DFT results

rev-vdW-DF2 run on HfSnZrTiS₈ (P2/m) (remark: doubtful: it includes the strain energy of another functional's geometry) finished: enthalpy of mixing ΔH_mix from the P2/m end members Hf₂ZrTiS₈ and Sn₂ZrTiS₈ = -5.488 meV/atom